{"formula": "monoclinic ordered Cd0.75Zn0.25Se0.75Te0.25", "sg": "Pm, monoclinic", "xc": "GW (G0W0@HSE06)", "calculated lowest direct band-gap energy E_dir [eV]": 1.913}
{"formula": "orthorhombic ordered Na0.5Li0.5CuBr2", "sg": "I222, orthorhombic", "xc": "MS2", "calculated lowest direct band-gap energy E_dir [eV]": 2.732}
{"formula": "tetragonal TiGeO4", "sg": "I-4m2, tetragonal", "case": "-1.2% (110) biaxial strain", "xc": "SG4", "calculated lowest direct band-gap energy E_dir [eV]": 2.610}
{"formula": "ringwoodite (magnesium orthosilicate)", "case": "under uniaxial strain of -3% in the [111] direction", "xc": "DD-RSH-CAM", "calculated lowest direct band-gap energy E_dir [eV]": 9.221, "lab value": "unstrained Mg2SiO4 (forsterite, Pnma): band gap = 8.7 eV (300 K, normal-incidence specular reflectance)"}